Task: estimate the r²SCAN+rVV10 result for monolayer SnSe on Sc(0001) (remark: the sheet didn't stay whole).
Answer: equilibrium interlayer distance deq 1.854 Å

Q: What does HSE06 with spin–orbit coupling give for holes in La3AgO6 in P2/m?
A: The maximum S²σ/τ at 300 K is 8.8 ×10¹⁰ W/(m K² s), the maximum S²σ/τ at 600 K is 17 ×10¹⁰ W/(m K² s) and the maximum S²σ/τ at 900 K is 20 ×10¹⁰ W/(m K² s).

Q: What does r²SCAN with HSE06 band edges give for a Cu antisite on the Hg site in tetragonal Cu₂HgO₄ in #88 (at the chemical potentials of the host's decomposition phases)?
A: The defect formation energy at mid-gap is 1.23 eV.

Q: What does r²SCAN with HSE06 band edges give for Co on Nb's site in AgNb3O8 in Ibam (site 8j at 0.24 0.23 0, in equilibrium with the phases into which the crystal would decompose) (remark: further charges may be stable)?
A: The ΔEf(q = 0) with the Fermi energy at the VBM is 2.76 eV, the ΔEf(q = -1) with the Fermi energy at the VBM is 3.58 eV, the ΔEf(q = -2) with the Fermi energy at the VBM is 4.72 eV and the ΔEf(q = -3) with the Fermi energy at the VBM is 6.67 eV.

Task: estimate the DFT (r2SCAN) result for tetragonal FeRh₂Pt in #123.
Answer: Rh-site field-gradient asymmetry parameter 0.53, EFG tensor eigenvalue Vzz for Pt -2.57 ×10²¹ V/m² and Pt-site field-gradient asymmetry parameter 0.00

Task: estimate the r²SCAN with HSE06 band edges result for a vanadium self-interstitial in ε-Ag₂V₄O₁₁ (remark: further charges may be stable).
Answer: classical hole capture barrier (q = +4) 0.14 eV and peak emission energy Eem for hole capture at charge +4 (if radiative) 0.62 eV

Q: What does DFT (r2SCAN) give for GaAl7N8 in Cm?
A: The index of refraction (polarization at polar angle 0° from z, azimuth 0° from x) is 2.076.

Task: estimate the DFT (r2SCAN) result for cubic Mg₄P₆N₁₂S in #217 (T/K = 600).
Answer: median vg (heat carriers) 4.7 km s⁻¹

Task: estimate the r²SCAN with HSE06 band edges result for an Ir atom occupying a Ti lattice site in rutile (TiO₂) (at the chemical potential limit most favorable to the defect) (remark: further charges may be stable).
Answer: defect formation energy at mid-gap 0.63 eV

Q: What does DFT (r2SCAN) give for orthorhombic Ca₇IrN₆ in #72?
A: The EFG tensor eigenvalue Vzz for Ir is 30.3 ×10²¹ V/m², the Ir-site field-gradient asymmetry parameter is 0.15, the Ir NQCC (absolute value) is 597 MHz and the position of the highest-frequency peak in the iridium NQR spectrum is 300 MHz.

Task: estimate the DFT (r2SCAN) result for orthorhombic Hf₂ZrIr in #63.
Answer: EFG tensor eigenvalue Vzz for Ir 36.2 ×10²¹ V/m², Ir-site field-gradient asymmetry parameter 0.55, Ir NQCC (absolute value) 713 MHz and position of the highest-frequency peak in the iridium NQR spectrum 374 MHz

Q: What does DFT (r2SCAN) give for tetragonal Sc₂MgFeC in #123?
A: The mean spins by Hirshfeld partitioning (Fe) is 2.00 μB.

Task: estimate the DFT (r2SCAN) result for a neutral C monovacancy in orthorhombic Ba₂Y(CO₃)₂F₃ in #60 (C-rich growth conditions).
Answer: unrelaxed formation energy E_f 10.06 eV and Δμ_tot 0.0 μ_B

Task: estimate the DFT (r2SCAN) result for orthorhombic Ca₂Au₃Ge in #25.
Answer: T_vis of a 10 nm film 43 %

Task: estimate the HSE06 with spin–orbit coupling result for holes in tetradymite (Bi2Te2S) in R-3m.
Answer: maximum power factor divided by relaxation time at 300 K with a Seebeck coefficient magnitude of at least 100 μV/K 10 ×10¹⁰ W/(m K² s)

Task: estimate the DFT (r2SCAN) result for tetragonal MnCoGa₂ in #139.
Answer: ρλ figure of merit along the worst transport axis 46.7 ×10⁻¹⁶ Ω m²

Task: estimate the r²SCAN with spin–orbit coupling result for monoclinic FeSbO₂F₂ in #15.
Answer: μ_orb of Fe (spins ∥ [401]) 0.013 μ_B and μ_orb of Fe (spins ∥ [0.06 0 1]) 0.017 μ_B

Task: estimate the DFT (r2SCAN) result for the largely disordered La–amorphous HfSiO₄ interface, interfacial oxygen 2 nm⁻² (remark: a learned potential made the glass).
Answer: work of adhesion Wad for rigid separation 3.417 J m⁻²

Task: estimate the r²SCAN+rVV10 result for Cmce Ba5Sb4(100) on Pn-3m SiC2N4(100).
Answer: separation work 1.03 J m⁻² and interface dipole Δ -0.27 eV

Task: estimate the DFT (r2SCAN) result for monoclinic K₃LiAuO₄ in #15.
Answer: Au NQCC (absolute value) 543 MHz and position of the highest-frequency peak in the gold NQR spectrum 273 MHz

Q: What does r²SCAN with spin–orbit coupling give for orthorhombic Ti₅TaFe₆ in #65?
A: The orbital contribution to the Ta magnetic moment with spins oriented along the c axis is -0.011 μ_B and the Ta orbital moment for magnetization along the b axis is -0.010 μ_B.

Q: What does DFT (r2SCAN) give for RhAuZn4 in Immm?
A: The EFG tensor eigenvalue Vzz for Au is -27.7 ×10²¹ V/m², the Au-site field-gradient asymmetry parameter is 0.25, the Au NQCC (absolute value) is 366 MHz and the position of the highest-frequency peak in the gold NQR spectrum is 185 MHz.

Task: estimate the r²SCAN with spin–orbit coupling result for trigonal ordered W₀.₇₅Mo₀.₂₅Te₁.₅Se₀.₅ in #156 (remark: The undoped crystal's own electrons and holes change the coefficient by 10 μV/K or more up to 10¹⁹ per cm³ at 300 K, up to 10¹⁹ at 600 K and up to 10²⁰ at 900 K, and the second set's often at heavier doping and lower temperature too. Those values, of which some even have their sign reversed, hang on the gap, and on giving electrons and holes the same relaxation time. r2SCAN usually makes a gap too narrow. HSE06 gives these bands a gap of 0.30 eV).
Answer: undoped c-axis Seebeck coefficient at 300 K 351 uV/K

Q: What does DFT (r2SCAN) give for tetragonal Mg₃Pt₄Cu in #123?
A: The EFG tensor eigenvalue Vzz for Pt is 19.6 ×10²¹ V/m² and the Pt-site field-gradient asymmetry parameter is 0.40.

Q: What does GW (G0W0@r²SCAN) give for AgCuIn2S4 in I-4?
A: The computed energy gap is 1.15 eV.

Q: What does DFT (r2SCAN) give for tetragonal Sr₂CaGa in #82?
A: The Ga NQCC (absolute value) is 12.6 MHz and the position of the highest-frequency peak in the gallium NQR spectrum is 6.81 MHz.

Q: What does DFT (r2SCAN) give for recoil-free γ-ray resonance absorption by iridium-193 in tetragonal Mn₂Co₂RhIrAl₂ in #115?
A: The quadrupole splitting ΔEQ of Ir is 0.11 mm/s, the EFG tensor eigenvalue Vzz for Ir is 0.72 ×10²¹ V/m² and the Ir-site field-gradient asymmetry parameter is 0.00.

Q: What does HSE06 with spin–orbit coupling give for mobile electrons in trigonal In₄Sb₂S₉ in #165?
A: The S at carrier concentration 1e+18 cm⁻³ and T = 600 K is -661 uV/K, the S at carrier concentration 1e+19 cm⁻³ and T = 600 K is -464 uV/K, the S at carrier concentration 1e+20 cm⁻³ and T = 600 K is -271 uV/K and the S at carrier concentration 1e+21 cm⁻³ and T = 600 K is -97 uV/K.

Q: What does hybrid DFT (HSE06) give for a random solid solution of ZnSn₀.₇₅Ge₀.₂₅P₂ in #122?
A: The computed bowing constant of the band gap is 0.76 eV.

Task: estimate the DFT (r2SCAN) result for RbLi2Ga2(BO3)3 in P2/c (at 600 K).
Answer: κph 1.4 W/m-K, phonon thermal conductivity of the isotopically pure crystal 1.4 W/m-K, κL at 100 nm grain size 1.3 W/m-K, lattice thermal diffusivity 0.46 mm²/s and heat-capacity-weighted phonon–phonon linewidth in per cent of frequency 4.4

Q: What does r²SCAN+U+rVV10 give for monoclinic HgFe₂Cl₆ in #14?
A: The EFG tensor eigenvalue Vzz for Hg is -53.6 ×10²¹ V/m², the Hg-site field-gradient asymmetry parameter is 0.35, the Hg NQCC (absolute value) is 502 MHz and the position of the highest-frequency peak in the mercury NQR spectrum is 256 MHz.

Q: What does r²SCAN+U give for SrCoIrO6 in P312?
A: The Co-site field-gradient asymmetry parameter is 0.52.